With DFT-LDA, we obtain for O at the Cl position (OCl) (next to 1 Mg and 2 Mn) in a sheet of Mg2MnCl6 (on 1 of 18 sublattice sites) an ionization potential (IP) of 6.26 eV.
With HSE06+D3(BJ), we obtain for a 2D sheet of orthorhombic BiSF (space group Pnma) (3 layers thick) an ionization potential (IP) of 6.58 eV.
With N12, we obtain for tetragonal ordered Hf0.5Zr0.5O2 (110) (space group I41/amd) (3.6 Å thick film) an ionization potential (IP) of 5.77 eV.
With DFT-LDA, we obtain for monoclinic wolframite scandium niobate (110) (7.3 Å thick film) an ionization potential (IP) of 7.20 eV.
Calculations on chalcopyrite zinc germanium nitride (110) (6.4 Å thick film) with DFT (PBEsol) yield an ionization potential (IP) of 5.87 eV.
With HSE06 hybrid DFT, we obtain for the (010) surface of CdZnO2 (space group Pna21) (10.3 Å film) an ionization potential (IP) of 6.60 eV.
Calculations on orthorhombic Rb2CuCl2Br2 (110) (space group Cmce) (9.8 Å thick film) with LAK yield an ionization potential (IP) of 6.11 eV.
Calculations on tetragonal Li2MgTiO4 (100) (space group I-4m2) (8.1 Å thick film) with r2SCAN meta-GGA yield an ionization potential (IP) of 6.03 eV.
With HSE03+SOC, we obtain for a 2D sheet of monoclinic HfTeSe4 (space group C2/m) (3 layers thick) an ionization potential (IP) of 5.63 eV.
Calculations on the (010) surface of ZnGePAs (space group Cc) (7.8 Å film) with r²SCAN+D3(BJ) yield an ionization potential (IP) of 5.35 eV.
Calculations on antiperovskite Sr3GeO (001) (space group Pnma) (10.6 Å thick film) with r2SCAN meta-GGA yield an ionization potential (IP) of 1.91 eV.
Calculations on a 2D sheet of orthorhombic Sc2O2ClBr (space group Pmm2) (1-layer slab) with N12 (remark: doubtful) yield an ionization potential (IP) of 7.33 eV.
With r2SCAN meta-GGA, we obtain for the (100) surface of Ba2HfSe4 (space group I4/mmm) (10.2 Å film) an ionization potential (IP) of 4.66 eV.
Calculations on the (100) surface of LaRhAsO (space group P4/nmm) (8.2 Å film) with HSE06 hybrid DFT yield an ionization potential (IP) of 3.85 eV.
Calculations on the (101) surface of tetragonal CaCl2 (calcium chloride) (space group P42/mnm) (13.9 Å thick film) with r²SCAN+D3(BJ) yield an ionization potential (IP) of 7.58 eV.
Calculations on a 2D sheet of HfZrTi2S8 with HSE06 hybrid DFT yield an ionization potential (IP) of 6.74 eV.
With N12-SX, we obtain for orthorhombic LiCNS (010) (space group Pnma) (3.6 Å thick film) an ionization potential (IP) of 7.20 eV.
With DFT (PBEsol), we obtain for tetragonal PbSn4S5 (100) (space group I4) (13.7 Å thick film) an ionization potential (IP) of 4.13 eV.
Calculations on tetragonal Ga4GeSb2Te (100) (space group I-42m) (15.1 Å thick film) with DFT-LDA yield an ionization potential (IP) of 4.38 eV.
Calculations on cubic IrAsTe (001) (space group P213) (12.3 Å thick film) with mBEEF yield an ionization potential (IP) of 5.21 eV.
With MS1, we obtain for the (010) surface of monoclinic Sc2Te3 (scandium(III) telluride) (space group C2/m) (18.2 Å thick film) an ionization potential (IP) of 4.93 eV.
With HISS, we obtain for the (100) surface of InAl4N5 (space group I-4) (14.2 Å film) an ionization potential (IP) of 7.01 eV.
Calculations on a 2D sheet of ZrSnSe4 with DFT-LDA (remark: doubtful) yield an ionization potential (IP) of 5.64 eV.
With HSE06 hybrid DFT, we obtain for orthorhombic NaLi2AsO4 (010) (space group Pmn21) (10.4 Å thick film) an ionization potential (IP) of 7.37 eV.